Computed values

formula	space group	system	theory	remark	result
Cu1 Sn4	Ccce	-1% (001) biaxial strain	DFT (LDA)	doubtful	near-Fermi-level density of states (DOS, window half-width ≈ 0.2 eV) 0.395 states/eV per atom
Ga2 Ge2 S5	P$\bar{3}$m1	-	SCAN	-	near-Fermi-level density of states (DOS, window half-width ≈ 0.2 eV) 0.080 states/eV per atom
TaMoSe4	-	sheet	DFT-r2SCAN	-	near-Fermi-level density of states (DOS, window half-width ≈ 0.2 eV) 0.476 states/eV per atom
orthorhombic NiGe	Pnma	-2.4% biaxial strain in the (100) plane	LAK	-	near-Fermi-level density of states (DOS, window half-width ≈ 0.2 eV) 0.279 states/eV per atom
Ge5 Sn3	Pm	+0.5% (001) biaxial strain	RPBE	-	near-Fermi-level density of states (DOS, window half-width ≈ 0.2 eV) 0.140 states/eV per atom; total energy per atom referenced to zero strain 0.410 meV atom⁻¹; avg. in-plane stress (+ = tension) 0.447 GPa
MgAg6	I4/mmm	+1% uniaxial strain along [100]	vdW-DF-cx	-	near-Fermi-level density of states (DOS, window half-width ≈ 0.2 eV) 0.281 states/eV per atom; total energy per atom referenced to zero strain 0.067 meV atom⁻¹; uniaxial tensile stress (negative in compression) 0.218 GPa
D019 Ti3Ga	P63/mmc	-	TPSS	doubtful	near-Fermi-level density of states (DOS, window half-width ≈ 0.2 eV) 0.734 states/eV per atom
Co1 Cu1 Ta2	Amm2	-	DFT-PBEsol	-	near-Fermi-level density of states (DOS, window half-width ≈ 0.2 eV) 0.974 states/eV per atom; average electron speed at the Fermi level 1.889 10⁵ m/s
Pb1 Se2 Zn1	R$\bar{3}$m	same cell size and shape as PbZnS$_2$	DFT-PBEsol	-	near-Fermi-level density of states (DOS, window half-width ≈ 0.2 eV) 0.090 states/eV per atom
Co3 Fe1 Ni3 Pt1	P$\bar{4}$m2	-	BLYP	-	near-Fermi-level density of states (DOS, window half-width ≈ 0.2 eV) 1.097 states/eV per atom; spin polarization ratio near the Fermi energy -72.64 %; maximum local spin moment 2.822 Bohr magnetons
N1 Sr2	R$\bar{3}$m	same cell size and shape as Ca$_2$N	rSCAN	-	near-Fermi-level density of states (DOS, window half-width ≈ 0.2 eV) 0.328 states/eV per atom; average electron speed at the Fermi level 4.496 10⁵ m/s
Mn	Fm$\bar{3}$m	under an applied pressure of 6 GPa	rSCAN	doubtful	near-Fermi-level density of states (DOS, window half-width ≈ 0.2 eV) 1.356 states/eV per atom; average electron speed at the Fermi level 4.213 10⁵ m/s